DFT results

Compound; Symmetry; Theory; Color coordinate L*; CIELAB a* (+ red, − green); b* coordinate in CIELAB colour space; Chroma in the CIE L*a*b* colour space
LaSc4In5; P4/mmm; r²SCAN; 79; 3; 0.00; 3
CuSbTeO6; P-31c; r2SCAN+U; 44; 5; 7; 8
Ca2CuNiN2; Pmmm; r²SCAN; 60; 3; -1; 3
WFeCo; Imma; r²SCAN; 80; -1; 1; 2
Au4 Ba3 Ga2; C2/m; r²SCAN; 80; -1; 13; 13
Pd6 Pt2 Sn1; C2/m; r²SCAN; 85; 1; 5; 5
Cu1 Ga1 Mg1 Rh1; Pmmm; r²SCAN; 75; 6; 4; 7
In1 Ir2 Y3; P4/mmm; r²SCAN; 75; 1; 7; 7
Zr2Rh5In; Pbam; r²SCAN; 80; 0.00; -1; 1
Al2 Au1 Pd8; Immm; r²SCAN; 82; 0.00; 3; 3
YRhAu2; I4/mmm; r²SCAN; 78; -4; 8; 9
Cl5 Hg2 U1; I4/mmm; r2SCAN+rVV10; 68; -8; 21; 22
CuPdSe4; C2/m; r²SCAN; 88; -1; 2; 2
Pt5 Sc1 Sn5 Zr4; R3m; r²SCAN; 76; -2; -6; 6
B1 In1 Ta2; P6₃/mmc; r²SCAN; 73; 2; 1; 2
La6 P2 Sb1 Se3; C2/m; r2SCAN+rVV10; 57; -6; -4; 8
Ir1 Rh4 Ta5; P4/mmm; r²SCAN; 79; -3; -1; 3
Au9 Mg2; C2/m; r²SCAN; 88; 0.00; 22; 22
Mg8 Rh2 Zn1; C2/m; r²SCAN; 85; -1; 1; 2
Fe2 Nb1 O9 Sr3; P3̄m1; r2SCAN+U; 44; 2; -10; 10
Nb1 Ta2 Te6; C2/m; r2SCAN+rVV10; 68; 0.00; 3; 3
Ge3 Hf3 Nb2; P6₃/mcm; r²SCAN; 78; -2; 6; 6
Nb2Ge; I4/mmm; r²SCAN; 79; 0.00; 7; 7
Bi1 Cd1 Sb1; P1; r2SCAN+rVV10; 89; 1; 1; 1
Sr3Pt2Al9; Immm; r²SCAN; 78; 2; 0.00; 2
ScMg8Pt6; R-3; r²SCAN; 77; 1; -2; 3
Nb1 Ni4 Rh1; F4̄3m; r²SCAN; 84; 1; 0.00; 1
Br2 La4 P1 Si1; P2/m; r2SCAN+rVV10; 55; 1; -5; 5
C1 Dy3 Pb1; Pm3̄m; r²SCAN; 74; 0.00; 9; 9
In2 Sn1 Zn2; P2/m; r²SCAN; 94; 0.00; 0.00; 1
Ge1 N1 Zr2; P6₃/mmc; r²SCAN; 78; -1; -2; 2
Nb1 Pd9 Zn2; P4/mmm; r²SCAN; 85; -3; 6; 7